Q: What does r2SCAN give for Nb6RhGa (Pm-3)?
A: The magnetic moment per atom is 0.00 Bohr magnetons per atom.

Q: What does r2SCAN give for Pb₃Ca₂O₈ (C2/m)?
A: The magnetic moment per atom is 0.00 Bohr magnetons per atom.

Q: What does HSE06 give for Ca3Mg21Mn4O32 (Cmmm)?
A: The formation energy from the elements is -2.60 eV/atom.

Q: What does r2SCAN+rVV10 give for BaHfB₂O₆ (R-3)?
A: The calculated electronic band gap is 5.35 eV.